compound & case & functional & remark & result \\
\hline
amorphous InGaZnO$_4$ quenched at 3 K/ps & O atom (bonded to 1 Ga and 2 Zn; to 1 In, 1 Ga and 2 Zn without the defect; 3.43 Å from the defect) at an O vacancy (charge +2; the missing O was bonded to 1 In, 1 Ga and 1 Zn; nearest metals Zn at 2.3 Å, Zn at 2.8 Å, Ga at 3.0 Å, Ga at 3.0 Å and In at 3.2 Å) & HSE06 on r2SCAN geometries & such values missed their lab check; a learned potential made the glass & quadrupole coupling C_Q of ¹⁷O 4.93 MHz \\
In-Ga-Zn oxide (amorphous, 4:2:3 metal atomic ratio) & O atom (bonded to 3 In; 2.63 Å from the defect) at an O vacancy holding one H (charge +1; as H on metal; the missing O was bonded to 1 In, 1 Ga and 1 Zn; nearest metals Ga at 1.8 Å, In at 2.1 Å, Zn at 2.4 Å, In at 3.2 Å and Zn at 3.3 Å) & LAK on r2SCAN geometries & such values missed their lab check; a learned potential made the glass & quadrupole coupling C_Q of ¹⁷O 4.38 MHz \\
amorphous oxide of In and Zn in the atomic ratio 5:1 & O atom (bonded to 3 In and 1 Zn; 3.82 Å from the defect) at interstitial H (charge -1; as a hydroxyl; nearest metals Zn at 2.4 Å, Zn at 2.5 Å, In at 2.7 Å, In at 2.7 Å and In at 3.5 Å) & HSE06 on r2SCAN geometries & such values missed their lab check; a learned potential made the glass; it may ionize in a larger cell; metals trap two of the electrons, and in HSE06 such forms are almost never as stable as charge +1; includes a lasting rearrangement of the glass & quadrupole coupling C_Q of ¹⁷O 3.21 MHz \\
amorphous oxide of In and Zn in the atomic ratio 1:5 & O atom (of a hydroxyl; neighbours Zn at 1.98 Å (which has 3 O), Zn at 2.06 Å (5 O), In at 2.27 Å (7 O); H at 0.972 Å; 0.97 Å from the defect) at interstitial H (charge -1; as a hydroxyl; nearest metals Zn at 2.4 Å, Zn at 2.5 Å, Zn at 2.5 Å, Zn at 2.5 Å and Zn at 2.6 Å) & LAK on r2SCAN geometries & such values missed their lab check; a learned potential made the glass; it may ionize in a larger cell; metals trap two of the electrons, and in HSE06 such forms are almost never as stable as charge +1 & quadrupole coupling C_Q of ¹⁷O -7.00 MHz; field-gradient asymmetry η 0.24 \\
amorphous In-Ga-Zn oxide (In:Ga:Zn = 5:1:3) & O atom (neighbours Zn at 1.95 Å (which has 4 O), In at 2.14 Å (6 O), In at 2.17 Å (5 O), In at 2.19 Å (6 O); 2.89 Å from the defect) at an O vacancy holding two H (charge 0; as two H on metals; the missing O was bonded to 2 In and 1 Zn; nearest metals In at 2.1 Å, In at 2.1 Å, Zn at 2.2 Å, In at 3.2 Å and Zn at 3.2 Å) & HSE06 on r2SCAN geometries & such values missed their lab check; a learned potential made the glass & quadrupole coupling C_Q of ¹⁷O -1.82 MHz; field-gradient asymmetry η 0.74 \\
amorphous Ga$_2$O$_3$ (a-Ga$_2$O$_3$) & O atom (bonded to 3 Ga; 2.28 Å from the defect) at interstitial H (charge -1; as H on metal; nearest metals Ga at 1.6 Å, Ga at 2.4 Å, Ga at 2.6 Å, Ga at 2.9 Å and Ga at 2.9 Å) & r²SCAN & such values missed their lab check; a learned potential made the glass; the structure isn't a minimum in HSE06; usually not the lowest form at this charge & quadrupole coupling C_Q of ¹⁷O 5.57 MHz; field-gradient asymmetry η 0.55 \\
amorphous In-Ga-Zn oxide (In:Ga:Zn = 3:1:2) & O atom (bonded to 1 Ga and 3 Zn at 1.97 to 2.04 Å), defect-free, quenched sample 2 & LAK on r2SCAN geometries & such values missed their lab check; a learned potential made the glass & quadrupole coupling C_Q of ¹⁷O -2.02 MHz \\
amorphous oxide of In and Ga in the atomic ratio 3:1 & O atom (bonded to 3 In; 3.92 Å from the defect) at an O vacancy (charge 0; the missing O was bonded to 4 In; nearest metals In at 1.9 Å, In at 2.1 Å, In at 2.3 Å, In at 3.0 Å and Ga at 3.2 Å) & HSE06 on r2SCAN geometries & such values missed their lab check; a learned potential made the glass; it may ionize in a larger cell & quadrupole coupling C_Q of ¹⁷O 4.16 MHz \\
amorphous In-Ga-Zn oxide (In:Ga:Zn = 2:1:2) & O atom (bonded to 1 In and 2 Zn; 3.94 Å from the defect) at an O vacancy (charge 0; the missing O was bonded to 1 In, 1 Ga and 1 Zn; nearest metals Ga at 1.5 Å, Zn at 1.6 Å, In at 2.2 Å, Zn at 3.3 Å and Zn at 3.4 Å) & HSE06 on r2SCAN geometries & such values missed their lab check; a learned potential made the glass & quadrupole coupling C_Q of ¹⁷O 3.99 MHz \\
amorphous Ga-Zn oxide (Ga:Zn = 1:5) & O atom (of a hydroxyl; neighbours Zn at 1.98 Å (which has 4 O), Zn at 2.04 Å (4 O); H at 0.968 Å; 0.97 Å from the defect) at an O vacancy holding two H (charge +2; as one H on metal and a hydroxyl; the missing O was bonded to 2 Ga and 1 Zn; nearest metals Ga at 1.4 Å, Zn at 1.9 Å, Ga at 2.3 Å, Zn at 3.6 Å and Zn at 3.6 Å) & HSE06 on r2SCAN geometries & such values missed their lab check; a learned potential made the glass; includes a lasting rearrangement of the glass & quadrupole coupling C_Q of ¹⁷O -6.20 MHz; field-gradient asymmetry η 0.38 \\
amorphous oxide of In and Ga in the atomic ratio 1:1 & O atom (bonded to 1 In and 2 Ga at 1.86 to 2.17 Å), non-defective cell, melt-quench realization 4 & HSE06 on r2SCAN geometries & such values missed their lab check; a learned potential made the glass & quadrupole coupling C_Q of ¹⁷O 4.22 MHz \\
amorphous oxide of In and Zn in the atomic ratio 1:3 & O atom (bonded to 2 In and 2 Zn at 1.93 to 2.24 Å), non-defective cell, melt-quench realization 3 & r2SCAN with semicore states & such values missed their lab check; a learned potential made the glass & quadrupole coupling C_Q of ¹⁷O 1.57 MHz \\